Computed values

compound	symmetry	method	result
BiCu2La5	I4/mcm, No. 140	DFT (r2SCAN)	Bi 6s orbital occupancy per atom 1.6; mean energy of the filled bismuth 6s states measured from the Fermi level -10.95 eV; Bi 6p orbital occupancy per atom 3.6; mean energy of the filled bismuth 6p states measured from the Fermi level -2.57 eV
FeC3O3Se	P-1	r²SCAN+rVV10	Fe 3d orbital occupancy per atom 6.9; DOS-weighted average of E − E_VBM over occupied Fe 3d states -1.69 eV; C 2p orbital occupancy per atom 2.2; DOS-weighted average of E − E_VBM over occupied C 2p states -5.77 eV; O 2p orbital occupancy per atom 4.4; DOS-weighted average of E − E_VBM over occupied O 2p states -6.06 eV